DFT results

| formula | symmetry | system | functional | remark | half the trace of the surface stress tensor (tensile positive) [N/m] |
|---|---|---|---|---|---|
| Nb4 Si1 Te4(110) surface | Pbam | Te termination above Te, Te, Te, Te and 2 Nb | r²SCAN+rVV10 | - | 0.0 |
| Co1 Hf1 Si1(001) surface | Pnma | Co termination above Si | DFT-r2SCAN | - | 1.8 |
| Ca2 O8 Rh3(110) surface | C2/m | O termination above O and Ca | DFT-r2SCAN | - | 0.9 |
| dibarium silicide(100) surface | Pnma | Ba termination above Ba and 2 Si | DFT-r2SCAN | The ionisation energy lies outside the usual range, so it may be wrong | 1.2 |